Computed values

Within HSE06, an Al_Hf-Y_Hf pair in monoclinic HfO2 (charge -1, spin 1/2, about C1 symmetry, nucleus: Hf with 7 O at 2.02 to 2.31 Å, 2.14 Å from the atom with the most spin) (remark: this charge is never the stable one) is found to have a net unpaired spin inside the atomic Voronoi polyhedron of -0.017 electrons, a s-orbital spin population in the atom's PAW sphere of -0.001 electrons, a p-orbital spin population in the atom's PAW sphere of -0.001 electrons and an atomic d spin population ρd (PAW sphere) of -0.017 electrons. Within RPBE on rescaled r2SCAN geometries, one Ar atom captured by the Si monovacancy in Ni2Si (Pnma, No. 62) (Ar next to 10 Ni and 2 Si) (remark: not checked against measurements; the whole cell distorts with the interstitial, so it may depend much on the cell's size; the small cell strains the interstitial, raising its energy) is found to have a ZPE-uncorrected E_bind(Ar_i–vacancy) with attraction taken as positive of 4.39 eV and an Ar–vacancy binding energy (relative to interstitial Ar, positive for attraction, with r2SCAN ZPE correction) of 4.39 eV. The band of the rock of CH3 bonded to Si (the highest in wavenumber of 3 such; 3 modes per cell) at the reacting site before the step O-SiMe3* + Sn(NMe2)4 → O-Sn(NMe2)3* + SiMe3(NMe2) (earlier: SiMe3(NMe2) binds at O-H and loses NMe2 as HNMe2) on Q³ α-cristobalite SiO2(101) surface (4.9 SiOH nm⁻²) (1.6 nm² cell) was studied in r2SCAN+rVV10 (remark: such values missed their lab check in r2SCAN+rVV10), where its ω_harm (intensity-weighted mean) equals 857 cm^-1 and its harmonic wavenumber after deuteration (H → D) equals 752 cm^-1. Within rev-vdW-DF2, the elementary step Ni(PF3)4* → Ni(PF3)3* + PF3* on NiSi(111) (Ni/Si termination) precovered with 3.9 I per nm² (1.54 nm² cell) (remark: this method missed its lab check on clean surfaces' barriers; the clean surface was searched harder than the layer) is found to have a change in apparent activation energy relative to the clean surface, both measured from the gas phase of 0.15 eV. Within RPBE, Cl diffusion along the coincidence interface of Rh(111) with TiN(001) (matched at 16:11 surface cells, rotated by 4.3°, TiN strained by 2.4% and -0.8%) (remark: the same calculation in r2SCAN missed its lab check; an idealized interface) is found to have a total activation energy for diffusion along [-101] of 1.86 eV, a total activation energy for diffusion along [1-21] of 1.86 eV, a change in diffusion activation energy from bulk to boundary (direction of lowest activation energy) of -0.74 eV and an activation enthalpy of s·δ·Dgb relative to volume diffusion, lowest-energy direction of -2.37 eV. Within r2SCAN+rVV10, migration of W atoms through the bulk ruthenium lattice (remark: the same calculation in r2SCAN missed its lab check) is found to have an activation energy of diffusion, Ea, with any defect formation energy included of 5.51 eV. Within binary-encounter-Bethe (BEB) theory on G0W0 levels//ωB97X-D3(BJ), gaseous Ti(C5Me5)(OMe) (name: methoxo(pentamethylcyclopentadienyl)titanium) (remark: not checked against measurements) is found to have an electron-impact ionisation rate coefficient for Maxwellian electrons at kT = 2 eV of 2.3e-15 m³/s, an electron-impact ionisation rate coefficient for Maxwellian electrons at kT = 3 eV of 1.2e-14 m³/s, an electron-impact ionisation rate coefficient for Maxwellian electrons at kT = 5 eV of 6.1e-14 m³/s and an electron-impact ionisation rate coefficient for Maxwellian electrons at kT = 10 eV of 2.8e-13 m³/s. Within r2SCAN+rVV10, wurtzite ZnO with 16.7% Na and 16.7% B on the cation sublattice (stress-free, one quasi-random Zn32Na8B8O48 cell) is found to have a mean net Bader charge of Zn of 1.29 e, a mean net Bader charge of Na of 0.86 e, a mean net Bader charge of B of 2.42 e and a mean net Bader charge of O of -1.41 e. the reaction Co(CH2CHCH2)(CO)3* → Co(CH2CHCH2)(CO)2* + CO* on Si-terminated CoSi2(111) precovered with 8.1 H per nm² (1.49 nm² cell) was studied in optB88-vdW//rev-vdW-DF2 (remark: the same calculation in rev-vdW-DF2 missed its lab check on clean surfaces' barriers; the layer has a lower arrangement that the search missed; it binds differently on the clean surface), where its change in apparent activation energy relative to the clean surface, both measured from the gas phase equals -1.05 eV. Within r2SCAN+rVV10, tetragonal P42/nmc ZrO2 with Al substituting 12.5% of the cation sites and charge-compensating vacancies on 3.12% of the O sites (clamped to the polar phase's (111) plane at -2% biaxial strain, in its own lowest orientation, one quasi-random Zr28Al4O62 cell) (remark: the tetragonal cell is distorted, and is tetragonal only on average) is found to have a mean net Bader charge of Al of 2.58 e, a mean net Bader charge of Zr of 2.69 e and a mean net Bader charge of O of -1.38 e. Within r2SCAN ΔSCF, a Ga atom (neighbours O at 1.80, 1.82, 1.84 and 1.94 Å; nearest metal In at 3.01 Å; 2.23 Å from the defect) at an O vacancy (charge +2; the missing O was bonded to 3 In and 1 Ga; nearest metals Ga at 2.2 Å, In at 2.3 Å, In at 2.8 Å and Ga at 3.9 Å) in amorphous In-Ga-Zn oxide (In:Ga:Zn = 10:1:1) (remark: not checked against measurements; a learned potential made the glass; includes a lasting rearrangement of the glass; without the cell's charged background, about 0.2 eV higher per unit of positive charge) is found to have a Ga 2p core-level shift (CLS) from the mean Ga binding energy in the pristine film of 0.38 eV. Within PBEsol on r2SCAN geometries, Ga in solid solution in IrO2 (P4_2/mnm, No. 136) (rich limits set by the pure elements or spontaneous vacancies, ignoring other compounds) (remark: not checked against measurements) is found to have a Q_int (equilibrium, Ir-rich, from the most stable site) of 5.37 eV and a Q_int (equilibrium, O-rich, from the most stable site) of 8.03 eV.